DFT results

Compound & Symmetry & System & Theory & Remark & Theoretical band gap [eV] & measured \\
\hline
LuScTe$_2$BrCl & Pmm2 & - & rVV10 & - & 0.49 & - \\
MgGeP$_2$ & P$\bar{4}$m2 & - & HISS+SOC & - & 1.34 & MgGeP2 (sphalerite, F-43m): band gap 2.0 eV \\
In$_4$B$_2$N$_4$AsP & Cm & same cell size and shape as Ga$_4$B$_2$N$_4$AsP & TASK & - & 0.75 & - \\
BaMg$_2$Bi$_2$O$_8$ & R$\bar{3}$ & - & DD-RSH-CAM+SOC & - & 3.81 & - \\
Al2InGa & P4/mmm & - & DFT-HSE06 & - & 0.00 & - \\
Ba2AgPO6 & I4/m & - & DFT-PBEsol & doubtful: the gap is so narrow that the bands may be crossed or inverted & 0.14 & - \\
InAu2Sb & R-3m & +2.4% uniaxial strain along [1-100], other dimensions held & DFT-HSE06 & - & 0.00 & - \\
MgSiO3 post-perovskite & Cmcm & +2% uniaxial strain along [010], other dimensions held & DFT-r2SCAN & - & 5.75 & unstrained MgSiO3 (enstatite, Pbca): band gap 8.8 eV (300 K, normal-incidence specular reflectance) \\
TlGaSSe & C2/m & [100] axis strained by +3%, remaining dimensions unchanged & rVV10 & - & 0.23 & - \\
CNH$_6$F & R3m & (0001) plane strained biaxially by +1.5%, remaining dimensions unchanged & DFT (LDA) & - & 6.02 & - \\
ordered CuBS$_{0.5}$TeSe$_{0.5}$ & C2 & - & DFT-HSE06 & - & 1.75 & - \\
Pb$_4$SnTe$_5$ & R$\bar{3}$m & biaxial ε$_∥$ = -1%, (0001) plane & HSEsol & - & 0.76 & Pb0.8Sn0.2Te (alloy, Fm-3m): band gap 0.21 eV (300 K, p-type, near-surface region, from extrapolation of capacitance curve, electrolyte capacitance-voltage) \\
Cs$_2$MgSnCl$_6$ & Fm$\bar{3}$m & - & DFT-PBEsol & - & 2.89 & - \\
CsInMo$_2$O$_8$ & P$\bar{3}$m1 & - & DFT-PBEsol & - & 4.18 & - \\
HfInZn & P4/nmm & - & DFT-r2SCAN & - & 0.00 & - \\
CaNi$_2$Ga & R$\bar{3}$m & - & PBEsol+DMFT & - & 0.00 & - \\
Au$_2$CaGeSe$_2$Te$_2$ & C2 & - & rev-vdW-DF2 & doubtful: it relaxed to a cell whose proportions differ from the given one's by over 8% & 0.84 & - \\
Rb2AsBr5 & I4mm & - & SCAN+rVV10 & - & 2.68 & - \\
PtNi5 & P-6m2 & +0.75% biaxial strain in the (0001) plane & HSEsol & - & 0.00 & - \\
Na2PbOTe & P4/mmm & - & GW (G0W0 from r2SCAN) & - & 0.39 & - \\
SnZn$_4$SSe$_4$ & R3m & - & DFT-HSE06 & - & 0.84 & - \\
Hf$_4$PtPd & P4/mmm & - & HISS & - & 0.00 & - \\
ordered Ba$_{0.5}$Sr$_{0.5}$Mg$_2$Ag$_3$ & P6/mmm & - & mBEEF & - & 0.00 & - \\
ordered Cd$_{0.5}$Mg$_{0.5}$S$_{0.5}$Se$_{0.5}$ & Cm & - & B3PW91 & - & 2.98 & - \\
KNaCu2Se2 & P-3m1 & - & TASK & - & 1.35 & - \\
RhPCl$_2$ & P3m1 & - & M08-HX & - & 5.56 & - \\
V$_2$Re & P$\bar{3}$m1 & - & TM & - & 0.00 & - \\
wurtzite ZnSe & P6$_3$mc & biaxial ε$_∥$ = +2%, (11$\bar{2}$0) plane & v2-sregTM & - & 1.47 & unstrained ZnSe (wurtzite, P63mc): band gap 2.8 eV \\
SrSb$_2$ & P2$_1$/m & - & HISS & doubtful & 0.61 & - \\
Ti2ZrNi4Sb4 & I-42m & - & DFT-r2SCAN & - & 0.84 & - \\
NbPdS$_2$ & P$\bar{6}$m2 & - & AM05 & - & 0.00 & - \\
SrZrO$_3$ & R3c & - & r2SCANh & - & 5.14 & - \\